Calculations on CoO4Rb4 [P-1] with r2SCAN+U yield a mh* at 12° from [1−10] of 20 m₀ and a mh* at 21° from [111] of 46 m₀.
With r2SCAN+rVV10, we obtain for NaPuH2Br8 [P-1] a hole effective mass at 3° from the a* axis of 7.1 m₀, a hole effective mass at 18° from the b axis of 12 m₀ and a m* of holes at 18° from the c-axis of 18 m₀.